Simulation summary

1. orthorhombic Al9Rh3Y2 (space group Cmcm): r²SCAN magnetic moment per atom 0.00 μ_B/atom